Interstitial Cu in α-Al2O3 (R-3c) (net spin 1 μB at charge 0 and 0 μB at charge -1, in a metastable form at charge -1) was studied in r2SCAN (remark: one charge is never the lowest (negative U); such energies were too low in their lab check), where its vertical photoionization energy (electron release from charge -1) equals 2.76 eV and its vertical emission energy if radiative (hole capture at charge -1) equals 4.39 eV.
The Ar–vacancy complex in cubic Pt (Fm-3m) (vacancies in equilibrium, under 1 bar of Ar, if no compound forms) was studied in RPBE on rescaled r²SCAN geometries (remark: not checked against measurements; run without spin, though r2SCAN would give the crystal moments), where its log10 of the solubility in Ar atoms per host atom (100 °C) equals -87.6, its log10 of the solubility in Ar atoms per host atom (400 °C) equals -51.6 and its log10 of the solubility in Ar atoms per host atom (800 °C) equals -34.9.
Within DD-PBE0 on HSE06 geometries, N on O's site next to Zr on Hf's site in HfO2 (Pca21) (charge 0, spin 1/2, on the O site with 3 Hf at a mean 2.10 Å, about C1 symmetry, nucleus: Hf with 1 N at 2.10 Å and 6 O at 2.11 to 2.24 Å, 2.1 Å from the atom with the most spin) (remark: the electron may be partly the host's own; the isotropic part lacks core polarization) is found to have an isotropic ¹⁷⁷Hf hyperfine coupling a of -24.9 MHz and an axial ¹⁷⁷Hf hyperfine coupling b (A∥ = a + 2b) of 0.67 MHz.
Within r2SCAN, Mn migration by the vacancy mechanism in IrAl (Pm-3m) (on Al's site, paired with a vacancy of Al) (remark: not checked against measurements; the ideal crystal is unstable in this method; activation energies built on it missed their lab check) is found to have a migration barrier (in all three dimensions) of 3.01 eV and a top of the highest hop in which the guest moves (above the lowest guest-vacancy pair) of 3.01 eV.
Within PBEsol on rescaled r²SCAN geometries, the substitutional-interstitial Co-O pair (Co on the Cu site) in cubic Cu (Fm-3m) (108-site supercell) (remark: not checked against measurements) is found to have a binding energy (of the most stable configuration found, positive if they attract) of 0.277 eV.
K solute in hexagonal titanium silicide (Ti5Si3) (P6_3/mcm) (rich limits set by the pure elements or spontaneous vacancies, ignoring other compounds) was studied in optB86b-vdW on r²SCAN geometries (remark: the same calculation in r2SCAN missed its lab check), where its equilibrium activation energy of diffusion by Ti vacancies, from its most stable site (Ti-rich) equals 5.16 eV and its equilibrium activation energy of diffusion by Ti vacancies, from its most stable site (Si-rich) equals 3.92 eV.
Within HSE06 on r²SCAN geometries, an O atom (bonded to 3 Ga; 3.74 Å from the defect) at interstitial H (charge +1; as a hydroxyl; nearest metals Ga at 2.4 Å, Ga at 2.4 Å, Ga at 2.5 Å, Ga at 2.9 Å and Zn at 3.1 Å) in amorphous gallium-zinc oxide (5:1 Ga:Zn) (remark: such values missed their lab check; a learned potential made the glass) is found to have a quadrupole coupling C_Q of ¹⁷O of 6.23 MHz.
a free-standing (100) film of 8 cation layers cut from rock salt (Fm-3m) GaN (2×2 cell, with 2 HF taken up on each face per 36 Å² cell) was studied in r²SCAN on r²SCAN+rVV10 geometries (remark: not checked against measurements; the film left that phase as it relaxed, and what it became depends on the search), where its excess energy per surface area (mean of both faces, relative to the crystal and free HF at 0 K) equals -5.418 J/m², its energy relative to the bulk wurtzite (P63mc) phase and free HF at 0 K equals 177.5 meV per cation and its energy change from the bare film (per HF taken up, negative if favorable) equals -7.229 eV.
The band of the rock of CH3 bonded to Si (the 3rd highest in wavenumber of 3 such; one mode per cell) at the reacting site after the step N-H* + SiMe3(NMe2) → N-SiMe3* + HNMe2 on Si(100)-(2×1), with one NH2 and one H on each dimer, and every NH2 on the same side of the row (1.2 nm² cell) was studied in PBEsol (remark: not checked against measurements; the product may have lower forms), where its infrared intensity (per cell, field normal to the surface) equals 0.0 km/mol.
Within ωB97M-V//ωB97X-D3(BJ), gaseous P(OiPr)2 (name: diisopropoxophosphorus) (remark: not checked against measurements) is found to have an adiabatic ionization energy of 5.93 eV.
Within TASK on r²SCAN geometries, Sb_Zn-doped Zn2SnO4 (P4122) at 12.5% site fraction, 3.1×10²¹ Sb/cm³ (periodic array of neutral dopants, site beside 4 O, at the undoped r2SCAN lattice, site symmetry 2, no spin-orbit coupling) (remark: the same calculation in HSE06 missed its lab check) is found to have a calculated change in the band gap on doping (between the host-like band edges) of 0.582 eV.
The band of the bend of SiH bonded to three Ge (2 modes per cell) at the reacting site before the step Si-H* + Hf(NEtMe)4 → Si-Hf(NEtMe)3* + HNEtMe on H-saturated Si0.5Ge0.5(100)-(2×1) with one H per dimerized surface atom (1.2 nm² cell) was studied in r²SCAN+rVV10 (remark: one random arrangement of the alloy), where its harmonic wavenumber of the band's lowest mode equals 608 cm-1 and its harmonic wavenumber of the band's highest mode equals 614 cm-1.
Within rev-vdW-DF2, gaseous Mg(C12H27N2Si)2 (C12H27N2Si has SMILES CC(C)(C)[N-][Si](C)(C)CN1CCCCC1) (from the crystal with space group P21/c, 4 formula units per primitive cell) is found to have a dipole moment of 3.67 D and a mean Mg-N bond length of 2.145 Å.
A Ga atom (bonded to 5 O; 3.73 Å from the defect) at an O vacancy holding one H (charge -1; as H on metal; the missing O was bonded to 1 In, 1 Ga and 1 Zn; nearest metals Ga at 1.7 Å, In at 2.0 Å, Zn at 2.2 Å, Ga at 3.2 Å and Ga at 3.7 Å) in amorphous indium gallium zinc oxide with an atomic ratio of In:Ga:Zn = 1:4:1 was studied in r2SCAN (remark: such values missed their lab check; a learned potential made the glass; metals trap two of the electrons, and in HSE06 such forms are almost never as stable as charge +1), where its quadrupole coupling C_Q of ⁷¹Ga equals 21.7 MHz and its field-gradient asymmetry η equals 0.26.
Within DD-PBE0 on HSE06 geometries, Ti_Y in cubic Y2O3 (Ia-3) (charge 0, spin 1/2, on the Y site with 6 O at a mean 2.28 Å, about S6 symmetry, nucleus: Y with 6 O at 2.25 to 2.32 Å, 3.46 Å from the atom with the most spin, mean of 6 alike) (remark: hardly checked against measurements for such a metal; the isotropic part lacks core polarization) is found to have an isotropic ⁸⁹Y hyperfine coupling a of -1.06 MHz and an axial ⁸⁹Y hyperfine coupling b (A∥ = a + 2b) of -0.10 MHz.
Within r²SCAN+rVV10, a short-circuited Ru(0001)/ZrO2(111)/Ru(0001) capacitor with a polar Pca2_1 film (6 cation planes thick, hcp Ru strained to fit the film, abrupt single-domain model, polarization counted from cubic fluorite, with 1/2 O removed and 1/2 F added for each outermost cation at its top interface, polarized away from the top interface) (remark: the same calculation in HSE06 missed its lab check) is found to have an electron barrier (interface that the polarization points away from) of 1.41 eV, an electron barrier (interface that the polarization points toward) of 1.87 eV, a hole barrier (interface that the polarization points away from) of 2.96 eV and a hole barrier (interface that the polarization points toward) of 2.50 eV.
Within harmonic transition-state theory on rev-vdW-DF2, dissociation of adsorbed O2 into 2 adsorbed O on Rh(111) precovered with 2.5 N,N'-dimethylacetamidinate per nm² (1.57 nm² cell, Me-amd: N,N'-dimethylacetamidinate) (remark: this method missed its lab check on clean surfaces' barriers; any barrier to entering the layer is left out) is found to have a log10 of the reaction probability per collision from the gas (300 °C, if the layer doesn't block it) of 0.0.
Within PBEsol ΔSCF on r²SCAN+rVV10 geometries, an N atom (bonded to 3 C; one of 2 alike) of intact adsorbed 1,3-dimethylimidazol-2-ylidene on surface-hydroxylated anatase TiO2(001) (4.7 OH_t/nm²) (coverage 0.78 per nm²) (remark: the real surface's full reconstruction is left out; at best metastable, as a reacted form is lower) is found to have a core-level N 1s binding energy (from the vacuum level of the adsorbate-free surface, calibrated to one measured line) of 406.46 eV.
Be on Ti's site in rock-salt TiN (Fm-3m) was studied in PBEsol (remark: not checked against measurements), where its relaxation volume equals -3.1 Å³, its slope of the formation energy with tensile biaxial strain in the (001) plane equals 93 meV/% and its slope of the formation energy with tensile strain under uniaxial stress along [100] equals 39 meV/%.
the homogeneous gas-phase protolytic reaction between SiBr(OH)3 and H2O producing Si(OH)4 and HBr was studied in transition-state theory with Eckart tunneling on r²SCAN-D4//ωB97X-D3(BJ) (remark: the same calculation in ωB97M-V missed its lab check on rates), where its log10 of the rate constant in cm³ molecule⁻¹ s⁻¹ (100 °C, high-pressure limit) equals -20.8, its log10 of the rate constant in cm³ molecule⁻¹ s⁻¹ (200 °C, high-pressure limit) equals -19.4, its log10 of the rate constant in cm³ molecule⁻¹ s⁻¹ (300 °C, high-pressure limit) equals -18.5 and its log10 of the rate constant in cm³ molecule⁻¹ s⁻¹ (400 °C, high-pressure limit) equals -17.8.
A Zn atom (neighbours O at 1.94, 1.94 and 1.98 Å; H at 1.62 Å; nearest metal Zn at 2.85 Å; 1.62 Å from the defect) at an O vacancy holding one H (charge -1; as H on metal; the missing O was bonded to 2 In and 2 Zn; nearest metals In at 1.7 Å, In at 2.0 Å, Zn at 2.3 Å, Zn at 2.9 Å and Ga at 3.6 Å) in amorphous indium gallium zinc oxide with an atomic ratio of In:Ga:Zn = 5:1:3 was studied in r²SCAN ΔSCF (remark: not checked against measurements; a learned potential made the glass; it may ionize in a larger cell; metals trap two of the electrons, and in HSE06 such forms are almost never as stable as charge +1; without the cell's charged background, about 0.2 eV higher per unit of positive charge), where its core-level Zn 2p binding-energy shift (relative to its element's mean in the defect-free film) equals 0.15 eV.
the reaction O2* → 2 O* on Ru(10-15) precovered with 1.2 dmbd per nm² (1.69 nm² cell, dmbd: 2,3-dimethylbutadiene) was studied in harmonic transition-state theory on optB88-vdW//rev-vdW-DF2 (remark: the same calculation in rev-vdW-DF2 missed its lab check on clean surfaces' barriers; any barrier to entering the layer is left out), where its log10 of the reaction probability per collision from the gas (300 °C, if the layer doesn't block it) equals 0.0.
Within HISS, Si on Ga's site with added H near the interface of Al2O3 on Al0.25Ga0.75N(0001) (3.4 Å into the Al0.25Ga0.75N from interface 1, the Ga face, (0001), of Al0.25Ga0.75N against Al2O3) (remark: one site in one model; a metastable level in HSE06; the passivant doesn't stay bonded at the defect; the same calculation in HSE06 missed its lab check) is found to have a transition level above valence band of Al0.25Ga0.75N (+2/+1) of 3.51 eV and a transition level above valence band of Al0.25Ga0.75N (+1/0) of 2.76 eV.
Within r²SCAN molecular dynamics, the recoil ejection of MoS from the surface of initially adsorbate-free Mo(110) slab with S added at an areal density of 7.2 nm⁻² (kick along the outward normal to the group MoS as a whole with ligands that it shared with its neighbours, which has 10 Mo-Mo, 1 Mo-S and 3 S-Mo bonds to the surface and whose Mo lies 1.72 Å below the highest atom, 0.84 nm² cell at 0 K, one trajectory after a recoil of 11.58 eV) is found to have a kinetic energy of the MoS along the normal (at 134.19 fs) of 1.80 eV, a kinetic energy of the MoS along the normal (at 167.7 fs) of 1.36 eV, a kinetic energy of the MoS along the normal (at 205.92 fs) of 1.07 eV and a kinetic energy of the MoS along the normal (at 244.14 fs) of 0.91 eV.